DFT results

crystal	space group	system	theory	remark	result
Pca2₁ ZrO2 with 6.25% Al on cation sites, compensated by vacancies on 1.56% of O sites	-	stress-free, one quasi-random Zr30Al2O63 cell, single domain, axis 1 the long one and 3 along the polarization as counted from fluorite	r²SCAN	not checked against measurements	stress-form piezoelectric constant (e31) -1.22 C m⁻²; stress-form piezoelectric constant (e32) -1.84 C m⁻²; stress-form piezoelectric constant (e15) -0.16 C m⁻²; stress-form piezoelectric constant (e24) 1.08 C m⁻²
wurtzite CoO(0001) with 5.7 bridging OH per nm² (a model of cobalt's native oxide)	-	reaction Ru(EtCp)2 → C14H17Ru* + H* (by C-H scission, and then H2O leaves to the gas; Ru(EtCp)2 = bis(ethylcyclopentadienyl)ruthenium) at a full inhibitor layer of acetic acid (bound by AcOH + OH* → C2H3O2* + H2O; 5.7 per nm²), less one molecule per cell,, 1.40 nm² cell	optB88-vdW//r2SCAN+rVV10	not checked against measurements; this method nearly closes the oxide's gap	ΔE_TS (vs. separated reactants) 0.62 eV; transition-state energy relative to the adsorbed state 1.62 eV; change in transition-state energy on inhibition, inhibited minus uninhibited, most favourable site on each surface 0.65 eV; reaction energy from the separated reactants to the adsorbed products 0.49 eV; ΔE_r for non-interacting reactants going to non-interacting products 1.66 eV
methylated amorphous SiO2 with 2.8 × 10¹⁴ Si-CH3/cm² and 1.4 × 10¹⁴ OH/cm² (SiOCH model)	-	reaction O-H* + AlMe2(OiPr) → O-AlMe2* + iPrOH (AlMe2(OiPr) = isopropoxodimethylaluminium), 1.45 nm² cell, gas at 10 Pa	transition-state theory on HSE06-D3(BJ)//r2SCAN+rVV10	r2SCAN+rVV10 missed its lab check on sticking probabilities; an upper limit; no saddle was found; one patch of a glass that a learned potential made; the slab may have a lower form	log10 of the reaction probability per surface collision at 250 °C 0.0
amorphous Ta2O5 with 4.7×10¹⁴ OH/cm²	-	(dimethylamino)trimethylsilane adsorbed, 1.27 nm² cell	transition-state theory on rev-vdW-DF2//r2SCAN+rVV10	not checked against measurements; one patch of a glass that a learned potential made; the slab has a lower form	Arrhenius activation energy of molecular desorption at 250 °C 0.94 eV; log10 of the first-order rate constant for molecular desorption in s⁻¹ at 150 °C 8.8; log10 of the first-order rate constant for molecular desorption in s⁻¹ at 250 °C 11.0; log10 of the first-order rate constant for molecular desorption in s⁻¹ at 350 °C 12.4
iodine adatom on the (111) surface of copper	-	-	detailed balance with unit sticking on RPBE//rev-vdW-DF2	the same calculation in rev-vdW-DF2 missed its lab check on binding energies	log10(k_d/s⁻¹) for desorption at 200 °C -9.4; log10(k_d/s⁻¹) for desorption at 300 °C -5.4; log10(k_d/s⁻¹) for desorption at 400 °C -2.5
(0001) surface of β-Si3N4 with NH2 and NH coverages of 6.0 and 6.0 nm⁻²	-	C atom (bonded to 3 H and Al; one of 2 alike) of intact adsorbed AlMe2(OiPr), coverage 0.67 per nm²	r2SCAN ΔSCF on r2SCAN+rVV10 geometries	its lab check passed, but had no case like this	C 1s core-level binding energy (CLBE, from the surface's pre-adsorption vacuum level, aligned to one measured peak) 287.21 eV
Si-Si cleavage reaction between F⁻(aq) and the SiH2(OH)-Si(OH)3 cluster model of silicon	-	3 further explicit waters, etchant at 1 mol/L, associative path	r2SCAN-D4/SMD//B3LYP-D4	this method missed its lab check	ΔG‡(25 °C, largest rise from reactants or any earlier minimum) 81.7 kJ/mol; per-bond log10 TST rate (rate in s⁻¹) for 1 M etchant at T = 25 °C -1.5
gaseous SnCl3Br⁺	-	doublet, cation of: bromotrichlorotin	ωB97X-D3(BJ)	-	length of the shortest bond between central Sn and ligand Cl 2.228 Å; max. central atom-ligand distance d(Sn-Cl) 2.324 Å; Sn–Br distance 2.530 Å; min ∠Br-Sn-Cl 72 deg; largest ∠Br–Sn–Cl 113 deg; smallest chlorine–tin–chlorine angle 115 deg
HfZrO4	P-1	Cr on Hf's site, an ordered alloy	DD-RSH-CAM	less sure for a partly filled d or f shell; a charge may not be stable; this method missed its lab check	(0/+) thermodynamic transition level above the valence band edge 1.46 eV; (0/+) thermodynamic transition level below the conduction band edge 5.06 eV; (-/0) thermodynamic transition level above the valence band edge 1.46 eV; (-/0) thermodynamic transition level below the conduction band edge 5.06 eV
SiH3Cl on Ru(0001) precovered with 0.25 ML O in hcp sites, (2×2) cell	-	coverage 0.99 per nm², intact	r2SCAN+rVV10	not checked against measurements; at best metastable, as a reacted form is lower in r2SCAN+rVV10	electronic adsorption energy ΔE_ads, exothermic negative -0.82 eV
amorphous Si36O75H6 cell representing SiO2 with one OH per six silicon atoms	-	one HF molecule, at one cell's bottleneck, in a ring of 9 Si and 9 O atoms, centred 2.17 Å from the nearest atom of the undisturbed glass, closest contact H to O 1.73 Å	r2SCAN+rVV10	not checked against measurements; the glass is a bond-switching model	overall permeation barrier along the optimal minimum-energy path (MEP) through the glass, referenced to the isolated gas species -0.15 eV; diffusion barrier (highest point on the lowest-barrier path through the glass, relative to the lowest-energy site) 0.59 eV; ΔZPE (permeation barrier) 0.07 eV
Al3Sc	Pm-3m	-	r²SCAN	-	average Bader charge of Al -0.42 e; average Bader charge of Sc 1.25 e
reaction Co(acac)2* → Co(acac)* + acac* on Si-terminated CoSi2(111)	-	acac: acetylacetonate	harmonic transition-state theory on rev-vdW-DF2	this method missed its lab check on barriers; DFT didn't follow the whole path	log10 of the forward rate coefficient in s⁻¹ at 200 °C 8.2; log10 of the forward rate coefficient in s⁻¹ at 300 °C 9.3; log10 of the forward rate coefficient in s⁻¹ at 400 °C 10.0; log10 of the reverse reaction rate per site in s⁻¹ at unit coverages and 300 °C -0.8; log₁₀ of the surface reaction probability per collision from the gas phase at 300 °C 0.0
amorphous InGaZnO_x (In/Ga/Zn molar ratio 1/2/1)	-	O atom (bonded to 3 Ga at 1.86 to 2.03 Å), defect-free, quenched sample 3	r2SCAN with semicore states	such values missed their lab check; a learned potential made the glass	NQCC C_Q for ¹⁷O 5.74 MHz
the gas-phase dissociative electron attachment e⁻ + ZrCpF → ZrF⁻ + Cp	-	-	B2GP-PLYP-D3(BJ)//ωB97X-D3(BJ)	not checked against measurements; spin-contaminated	minimum energy thermochemically required for the reaction at 0 K 4.12 eV
Pca2_1 ZrO2:(Y,Ge) with 6.25% Y and 3.12% Ge on the cation sublattice and 1.56% charge-compensating V_O on the O sublattice	-	stress-free, one quasi-random Zr29Y2GeO63 cell, single domain, axis 1 the long one and 3 along the polarization as counted from fluorite	r²SCAN	not checked against measurements	stress-form piezoelectric constant (e31) -1.09 C m⁻²; stress-form piezoelectric constant (e32) -1.49 C m⁻²; stress-form piezoelectric constant (e15) -0.03 C m⁻²; stress-form piezoelectric constant (e24) 0.79 C m⁻²
InGaZnO4	P2/m	F on O's site next to N on O's site, with its cations ordered, in its lowest form at each charge	r²SCAN	not checked against measurements	defect relaxation volume in charge state +1 at E_F = E_VBM 6.4 Å3; Ω_rel for q = +1 with E_F at the conduction-band minimum 9.5 Å3
α-AlF3(01-12) with one extra AlF3 formula unit	-	reaction Al(NMe2)2* + F* → AlF(NMe2)2(g) at the added Al atom (originally bonded to 5 F), 1.92 nm² cell	HSE06-D3(BJ)//r2SCAN+rVV10	not checked against measurements	desorption energy (E_des) of the etch product 3.98 eV
pair of neutral Au and Hg atoms in vacuum	-	lowest electronic state found, classical scattering by the repulsive part of the potential, by centre-of-mass energy	scalar-relativistic Hartree-Fock	not checked against measurements	transport cross section at 100 eV 6.22 Å²; transport cross section at 300 eV 4.09 Å²; transport cross section at 1000 eV 2.39 Å²; transport cross section at 3000 eV 1.38 Å²
acetic acid adsorbed on bare α-Al2O3(0001)	-	coverage 0.73 per nm², intact	HSE06-D3//r2SCAN+rVV10	at best metastable, as a reacted form is lower in r2SCAN+rVV10	electronic adsorption energy ΔE_ads, exothermic negative -1.73 eV
single Ga atom on unsupported monolayer hexagonal BN with a one-ring, six-atom pore	-	-	rev-vdW-DF2 on r2SCAN+rVV10 geometries	the same calculation in r2SCAN+rVV10 missed its lab check	E_ads at the most favorable site, referenced to the isolated atom, positive for binding 4.31 eV; energy at the most stable site relative to an adatom on the pristine sheet -4.00 eV
amorphous In-Ga-O with In:Ga = 1:1	-	O atom (bonded to 4 In; 2.77 Å from the defect) at an O vacancy holding two H (charge +2; as one H on metal and a hydroxyl; the missing O was bonded to 1 In and 2 Ga; nearest metals Ga at 1.6 Å, In at 2.1 Å, Ga at 2.7 Å, Ga at 3.0 Å and In at 3.2 Å)	HSE06 on r2SCAN geometries	such values missed their lab check; a learned potential made the glass; the sign means little, as η is near 1	NQCC C_Q for ¹⁷O 2.17 MHz
gas-phase reaction ZrCp(NMe2)3 + HF → ZrF(NMe2)3 + CpH	-	-	r2SCAN-D4//PBE0-D3(BJ)	not checked against measurements	enthalpy of reaction at 298 K -43.6 kJ/mol
the gas-phase reaction Ir(MeCp)(CO)2 + H2 → IrH(CO)2 + MeCpH	-	-	transition-state theory on r2SCAN-D4//PBE0-D3(BJ)	not checked against measurements; the saddle lies below the separated products; oxidative addition wasn't searched	base-10 logarithm of the per-molecule reaction rate in s⁻¹ at 200 °C and p(co-reactant) = 100 Pa -11.8; base-10 logarithm of the per-molecule reaction rate in s⁻¹ at 300 °C and p(co-reactant) = 100 Pa -8.9; base-10 logarithm of the per-molecule reaction rate in s⁻¹ at 400 °C and p(co-reactant) = 100 Pa -7.1
clean (110)-oriented InP surface	-	surface P atom (bonded to 3 In, and to Hf of the adsorbate; 0.3 Å below the adsorbate-free surface's top heavy atom) beside the adsorbed product of the step Hf(NMe2)4 → Hf(NMe2)3* + NMe2*, coverage 0.68 per nm²	r2SCAN on r2SCAN+rVV10 geometries	the product may have lower forms	Bader charge on P in the ground state -1.09 e; Bader atomic charge q(P) in the core-hole final state, hole charge counted -1.03 e
gas-phase dissociative ionization e⁻ + Co(iPr-amd) → Co + iPr-amd⁺ (rearranged) + 2 e⁻	-	iPr-amd: N,N'-diisopropylacetamidinato	r2SCAN-D4//ωB97X-D3(BJ)	not checked against measurements	minimum energy thermochemically required for the reaction at 0 K 8.73 eV
sinoite (Si2ON2)	-	Li incorporated on the Si sublattice (Li_Si)	r2SCAN with HSE06 band edges + a polaron self-interaction correction	an unsure finite-size correction; a charge may not be stable; the host's gap may be too narrow; the carriers probably lie mostly on the host's atoms	(3-/2-) thermodynamic transition level above the valence band edge 3.55 eV; (3-/2-) thermodynamic transition level below the conduction band edge 3.07 eV
diamond cubic Si	Fd-3m	interstitial N next to interstitial O, charge +1, Cs symmetry, local vibrational mode: the 2nd highest of 6	r²SCAN	-	mode frequency (harmonic) 817 cm^-1; harmonic vibrational frequency (64-site supercell, single k-point) 820 cm^-1; ν̃_harm (¹⁴N → ¹⁵N at the defect's N) 798 cm^-1; harmonic vibrational frequency with ¹⁸O substituted for ¹⁶O at the defect O atom 816 cm^-1; harmonic wavenumber for ²⁸Si → ³⁰Si substitution at a site 1.72 Å from the N atom of the defect 812 cm^-1
dissociation of Mo(O)HCl into MoHCl and O in the gas phase	-	-	r2SCAN-D4//ωB97X-D3(BJ)	not checked against measurements	bond cleavage energy at 0 K 6.72 eV
amorphous InGaZnO_x (In/Ga/Zn molar ratio 1/1/4)	-	Ga atom (bonded to 4 O at 1.81 to 1.84 Å), defect-free, quenched sample 4	HSE06 on r2SCAN geometries	such values missed their lab check; a learned potential made the glass	quadrupole interaction constant C_Q of the ⁷¹Ga nucleus -11.7 MHz
Pca2₁ ZrO2 with 12.5% Y on cation sites, compensated by vacancies on 3.12% of O sites	-	stress-free, one quasi-random Zr28Y4O62 cell	PBEsol	not checked against measurements; a more distorted form of the stress-free polar phase is lower	calculated band-gap energy (counting any defect levels) 3.46 eV
pristine W(110)	-	reaction Mo(CO)6 → Mo(CO)5* + CO* at a full inhibitor layer of butanal (bound by butanal → C4H7O* + ½ H2; 4.0 per nm²), 1.48 nm² cell	optB88-vdW//r2SCAN+rVV10	not checked against measurements; from a constrained structure, not a true saddle; the inhibitors move aside, over an unknown barrier	ΔE_TS (vs. separated reactants) 0.86 eV; transition-state energy relative to the adsorbed state 1.39 eV; change in transition-state energy on inhibition, inhibited minus uninhibited, most favourable site on each surface 5.37 eV